First-principles data

LDA gives a neutral Se interstitial in CdZn5Se5Te (Cm) (36-atom cell, from the pure elements) (remark: doubtful: it includes the strain energy of another functional's geometry) a defect formation energy of 1.6 eV.

r²SCAN predicts that a neutral vacant Se site (site 3 of 3) in Cd2Zn2SSe3 (Pm, monoclinic) (32 atoms per supercell) has a computed widest gap near the Fermi level of 1.711 eV and a computed gap between filled and empty levels of 1.711 eV.

r²SCAN+D3(BJ) gives neutral interstitial Li in ordered Ge0.5Si0.5O2 (Cmmm, orthorhombic) (24-atom supercell at -1.5% (001) epitaxial strain, {001} in tetragonal indexing) a computed widest gap near the Fermi level of 4.135 eV and a computed gap between filled and empty levels of 0.000 eV.

PBEsol+D3(BJ) predicts that a substitutional Cl impurity at the F site in Ca3PbF8 (Pm-3m, cubic) (1 in every 16 substituted) (remark: doubtful: it includes the strain energy of another functional's geometry) has a substitution energy of 3.2 eV.

PBEsol predicts that Cd3ZnTeS3 (R3m, rhombohedral) (remark: doubtful) has a mean electronic relative permittivity of 7.590 and a long-wavelength refractive index (mean over directions) of 2.755.

BLYP gives a (11-20)-oriented ordered In0.5Ga0.5As surface (P3m1, trigonal) (10.3 Å slab) a computed smallest direct gap of 0.977 eV. In the lab, bulk In0.5Ga0.5As (alloy, F-43m) shows a band gap of 0.75 eV.

PBEsol predicts that Fe2Co2PtNi7 (Pmm2, orthorhombic) has a density of states within about 0.4 eV of the Fermi level of 0.974 states/eV per atom, a spin polarisation near the Fermi level of -59.00 % and a largest spin moment on one atom of 2.849 μB.

PBE predicts that SnSi2 (C2/m) has a volume of 25 Å³/atom.

PBEsol gives ordered Cd0.5Zn0.5O (Pmmm, orthorhombic) an energy of formation of -1.2 eV/atom.

PET-MAD-S 1.6 (machine-learned potential) gives YScAlInN4 (Pmm2) a volume of 12 Å³/atom.

PBEsol predicts that ordered Hf0.5Ti0.5 (Cm, monoclinic) has a density of states within about 0.4 eV of the Fermi level of 1.144 states/eV per atom.

PET-MAD-S 1.6 (machine-learned potential) gives ordered Al0.25Ga0.75F3 (Im-3m, cubic) (remark: doubtful: the cell and its end members may not have kept one structure) an energy of mixing from AlF3 and GaF3 in the Pm-3m structure of 6.279 meV/atom.